Simulation summary

film of Hf on ZrO$_{2}$ | r2SCAN meta-GGA (remark: a learned potential made the glass) | work function of the separated electrode: 3.54 eV | ideal work of separation with unrelaxed surfaces: 4.61 J/m^2